First-principles data

Calculations on AuBe5-type Ni5Hf with DFT (PBEsol) yield a C44 of 109.5 GPa, a largest on-site spin moment of 0.123 Bohr magnetons, a Poisson's ratio νH in the Hill approximation of 0.295, an aggregate compressional wave velocity VP of 5.649 km/s, a vt (polycrystal) of 3.045 km/s and a Debye temperature ΘD from the average sound velocity of 443.1 K.
Calculations on Ga5Al3As7Sb (#6) with MACE-MPA-0+D3(BJ) (machine-learned potential) yield a volume per atom of 24 Å³ per atom.
With r2SCAN+rVV10, we obtain for Al6Cu2AgNi (#8) an electronic DOS in a window of about ±0.4 eV centered on the Fermi energy of 0.229 states/eV per atom.
Calculations on Zn_Ni in CuNi3S8 (#148) (1 in every 6 substituted) with PBEsol+DMFT yield a largest screened d-shell local moment in the paramagnetic phase of 0.557 Bohr magnetons and a largest instantaneous d-shell magnetic moment of 1.165 Bohr magnetons.
Calculations on a (110)-cut slab of Al3PtCo2 (thickness ≈ 8 Å, indices referred to the ordered cell) with DFT (PBEsol) yield a magnetic moment per atom of 0.2 Bohr magnetons per atom.
With DFT (PBEsol), we obtain for a 2D slab of PtTaS2Se2 an a-axis lattice constant of 3.468 Å, a unit-cell parameter b of 5.925 Å and a height difference Δz between the highest and lowest atoms of 3.251 Å.
Calculations on Cu11NiLa (#2) with mBEEF yield an electronic DOS in a window of about ±0.4 eV centered on the Fermi energy of 0.354 states/eV per atom.
With DFT (r2SCAN), we obtain for a (110)-oriented In3PdSc4 surface (#123) (11.6 Å slab) a WF of 3.8 eV.
With DFT (PBEsol), we obtain for a (110) film of Sc2Au3Ag (about 12 Å thick, with Li for the outermost Ag) a calculated band gap Eg of 0.0 eV.
Calculations on TiGeN2O (#9) with DFT (r2SCAN) yield an a-axis lattice constant of 9.784 Å, a unit-cell parameter b of 5.996 Å and a cell length c of 5.242 Å.
With MACE-MPA-0 (machine-learned potential), we obtain for ZnMg5S5Se (#146) a C44 of 20.32 GPa, a highest Gamma-point phonon wavenumber of the calculated cell of 336.1 1/cm, a mixing enthalpy with respect to R3 Zn6S5Se and R3 Mg6S5Se of 8.068 meV/atom, a Poisson's ratio νH in the Hill approximation of 0.336, an aggregate compressional wave velocity VP of 5.654 km/s and a vt (polycrystal) of 2.810 km/s.
Calculations on a (010)-oriented InSc2N3 surface (#59) (9.1 Å slab) with HSEsol yield a calculated band gap Eg of 2.1 eV.
Calculations on a (100)-oriented Ga2CaSiN4 surface (#121) (9.8 Å slab) with DFT (r2SCAN) yield an ionization potential (IP) of 5.5 eV.
Calculations on Au2Sc2Mg (#127) with r2SCAN+D3(BJ) yield an electronic DOS in a window of about ±0.2 eV centered on the Fermi energy of 0.751 states/eV per atom.
With DFT (PBEsol), we obtain for Te substituting for Bi in InBi (P4/nmm) (1 in 16) an energy of substitution of -0.3 eV.
With r2SCAN+SOC, we obtain for a (110)-oriented AgVZr surface (#129) (8.6 Å slab) a WF of 4.0 eV.
With rev-vdW-DF2, we obtain for NbSe2Cl2 (#2) a calculated minimum direct band gap of 0.863 eV.
Calculations on Cu substituting for Mg in SrMg2N2 (P4mm) (8.33% Cu) with DFT (r2SCAN) yield a total magnetic moment per cell of 1 Bohr magnetons and a largest on-site spin moment of 0.269 Bohr magnetons.
Calculations on the (101) surface of IrNiSn4 (P4/mmm) (7.2 Å film) with MACE-MPA-0 (machine-learned potential) yield a surface formation energy of 0.6 J m⁻².
Calculations on a (010)-oriented diindium trisulfide surface (#70) (10.7 Å slab) with mBEEF yield an ionization potential (IP) of 6.5 eV.
With SG4, we obtain for Ag substituting for Mg (12-fold site) in Mg9LaGa3 (P-1) (1 in 18) an electronic DOS in a window of about ±0.4 eV centered on the Fermi energy of 0.388 states/eV per atom.
With DFT (r2SCAN), we obtain for the (11-20) surface of HfTiNbN3 (P3m1) (6.2 Å film) a WF of 3.2 eV.
With DFT (PBEsol), we obtain for Fe2Tb2CSi2 (#12) a volume per atom of 15 Å³ per atom.
With hybrid DFT (HSE06), we obtain for a (100)-oriented InZr5 surface (#65) (4.4 Å slab) a calculated band gap Eg of 0.0 eV.
Calculations on MoTa2N3 (#26) with DFT (PBEsol) yield a volume per atom of 11 Å³ per atom.
With hybrid DFT (HSE06), we obtain for a neutral Mg-on-Cd antisite in Mg2CdZnTe4 (R3m) (32-atom cell) a calculated largest Eg near the Fermi energy of 2.194 eV and a calculated electronic gap between occupied and empty levels of 2.194 eV.
Calculations on Sn2SiGeO8 (#5) with DFT (PBEsol) yield a volume per atom of 16 Å³ per atom.
Calculations on Sb_Bi in BiAu7 (#225) (1 in every 4 substituted) with DFT (r2SCAN) yield an energy of substitution of -0.2 eV.
With HSE12s, we obtain for a (100)-oriented Bi2In3Ba2 surface (#12) (11.5 Å slab) a calculated band gap Eg of 0.0 eV.
With r2SCAN+D3(BJ), we obtain for Hf4Se7S (#6) a mean separation ⟨d⟩ between sulfur and its 3 closest neighbors of 2.546 Å and a mean separation ⟨d⟩ between selenium and its 3 closest neighbors of 2.667 Å.
With MACE-MPA-0 (machine-learned potential), we obtain for Mn3Pt12Ga (P4/mmm) a bulk modulus of 228 GPa.
With r2SCAN+rVV10, we obtain for Mo_Sb (site 4 of 4) in Sb4Te3 (#12) (1 in every 24 substituted) (remark: doubtful: it includes the strain energy of another functional's geometry) an energy of substitution of 0.4 eV.